Calculated properties

Q: What does r²SCAN give for Au3AsS3 (R3c, rhombohedral)?
A: The nearest neighbours (Au–S) is 2.31 Å and the nearest neighbours (As–S) is 2.32 Å.

Task: estimate the r²SCAN result for ordered Hf0.25Zr0.75 (Imm2, orthorhombic).
Answer: nearest neighbours (Hf–Zr) 3.16 Å and nearest neighbours (Zr–Zr) 3.16 Å

Task: estimate the r²SCAN result for CaTaO2N (P21/c).
Answer: nearest neighbours (Ta–N) 2.02 Å, nearest neighbours (Ta–O) 2.02 Å and nearest neighbours (Ca–O) 2.37 Å

Task: estimate the r²SCAN result for SrIn6Ga2 (P4/mmm, tetragonal).
Answer: nearest neighbours (Ga–Ga) 2.49 Å, nearest neighbours (In–Ga) 2.88 Å, nearest neighbours (In–In) 3.24 Å and nearest neighbours (Sr–Ga) 3.47 Å